formula & space group & functional & ΔE$_{f}$ [eV atom⁻¹] \\
\hline
cesium hexafluorotantalate(V) & P4$_{2}$/mcm, tetragonal & r²SCAN & -3.52 \\